Simulation summary

r2SCAN, harmonic run on monoclinic Ba₈Bi₃AsSe₂ (space group No. 5) finished: lowest zone-centre optical mode frequency calculated with r2SCAN (negative if imaginary) = 34 1/cm, r2SCAN wavenumber of the highest optical mode at Γ excluding the non-analytical term = 128 1/cm, lowest r2SCAN phonon frequency at zone-boundary points q = G/2 (negative if imaginary) = 27 1/cm, wavenumber of the largest imaginary mode at the r²SCAN level (written as negative, 0 if absent) = 0 1/cm, maximum phonon frequency (r2SCAN) = 148 1/cm, mean phonon wavenumber at the r²SCAN level = 76 1/cm
r2SCAN run on VSbO5 (space group P212121) finished: K0 = 55 GPa
r2SCAN+U run on monoclinic MgVP₄O₁₂(112̄) (space group No. 15) (remark: may be polar) finished: surface formation energy = 0.95 J/m^2
r2SCAN+rVV10 run on Ta2Mo2O11 (space group C2/m) finished: shear elastic modulus = 57 GPa, E = 141 GPa
HSE06 run on orthorhombic CsRbBa₃IrTa₃O₁₃ (space group No. 63) finished: calculated bandgap energy = 1.20 eV
r2SCAN run on chalcopyrite BeCN₂ finished: shear elastic modulus = 307 GPa, E = 704 GPa
r2SCAN run on Na2La14Ge7Te8 (space group R-3m) finished: cell volume per atom = 32.8 Å^3/atom
the study of a defect in HSE06 (with r2SCAN+rVV10's lattice and size correction) run on cubic Cs₂MnAl(CN)₆ (space group No. 225), interstitial H atom (Hᵢ) finished: EC − ED (HSE06) = 2.74 eV, HSE06 defect acceptor level above the VBM = 1.75 eV, deepest defect transition level measured from the nearer of the VBM and CBM (HSE06) = 1.75 eV, HSE06 ΔE_form(H_i, q = +1) at the top of the valence band with the chemical potential taken from H₂ gas = 0.90 eV
r2SCAN run on rhombohedral CsPaAsP (space group No. 166) finished: E_f = -1.02 eV per atom
r2SCAN run on hexagonal strontium copper silicide SrCu₂Si (space group No. 194) finished: charge-current spin polarization Pj (majority spin positive) = 0.00 %, lowest intraband plasma frequency over all polarization directions = 3.23 eV, ωp (maximum over directions) = 5.68 eV, resistivity–mean free path product = 15.9 10⁻¹⁶ Ω m², minimum ρλ over the transport axes = 13.0 10⁻¹⁶ Ω m², highest ρλ among the transport axes = 28.6 10⁻¹⁶ Ω m²
r2SCAN+rVV10 run on triclinic promethium cadmium fluoride PmCd₂F₇ (space group No. 2) finished: cell volume per atom = 12.7 Å^3/atom
r2SCAN run on monoclinic magnesium cadmium sulfide Mg₅CdS₆(101̄) (space group No. 12) finished: surface formation energy = 0.47 J/m^2